Simulation summary

We ran r2SCAN+rVV10 on SrSbSe3 (P2_12_12_1) and found that its formation energy per atom is -1.13 eV per atom.
When Mg3Cu4Ga2 (C2/m) is calculated with r2SCAN, the formation energy per atom is -0.14 eV per atom.
When RbTlWBr6 (P-31c) is calculated with r2SCAN+U+rVV10, the formation energy per atom is -0.95 eV per atom.
We ran r2SCAN on Sc2Pt4Si3 (Cmce) and found that its formation energy per atom is -1.08 eV per atom.
We ran r2SCAN on Ca2MgRh2 (P4/mbm) and found that its formation energy per atom is -0.38 eV per atom.
When Sr2YCu3O7 (Pmmm) is calculated with r2SCAN, the formation energy per atom is -2.08 eV per atom.
We ran r2SCAN on KMnTiSe3 (P-1) and found that its formation energy per atom is -1.27 eV per atom.
We ran r2SCAN+rVV10 on Ba2(CN2)ICl (Cm) and found that its formation energy per atom is -1.64 eV per atom.
When Sc3Pd2Cu (P4/mmm) is calculated with r2SCAN, the formation energy per atom is -0.70 eV per atom.
We ran r2SCAN+U on Ba2Sr6Cu3Co5O24 (P2) and found that its formation energy per atom is -1.75 eV per atom.
We ran r2SCAN on LaZr (Pbcm) and found that its formation energy per atom is 0.11 eV per atom.
We ran r2SCAN+rVV10 on ordered CaAs0.5P0.5 (P-6m2) and found that its formation energy per atom is -1.26 eV per atom.
We ran r2SCAN+rVV10 on TlAgBaCl6 (P312) and found that its formation energy per atom is -1.53 eV per atom.
When La3Y (P-6m2) is calculated with r2SCAN, the formation energy per atom is -0.01 eV per atom.
We ran r2SCAN on NaBaNiH3 (P6_3/mmc) and found that its formation energy per atom is -0.37 eV per atom.
We ran r2SCAN on CaLa2Pd (Cmcm) and found that its formation energy per atom is -0.39 eV per atom.
We ran r2SCAN on Sr2Zn3 (Cmce) and found that its formation energy per atom is -0.20 eV per atom.
We ran r2SCAN+rVV10 on Cs2Zn3Te4 (Ibam) and found that its formation energy per atom is -0.86 eV per atom.
When Co3Ni (R-3m) is calculated with r2SCAN, the formation energy per atom is 0.01 eV per atom.
We ran r2SCAN on Ca2Zn4Ga3Al (P-4m2) and found that its formation energy per atom is -0.38 eV per atom.
We ran r2SCAN on Rb3PbNp2O9 (P-3m1) and found that its formation energy per atom is -2.46 eV per atom.
We ran r2SCAN+rVV10 on KCu6Cl12 (R-3) and found that its formation energy per atom is -0.94 eV per atom.
When Ba2ThPoO6 (R-3) is calculated with r2SCAN, the formation energy per atom is -2.79 eV per atom.
When VNi4Ge (C2/m) is calculated with r2SCAN, the formation energy per atom is -0.23 eV per atom.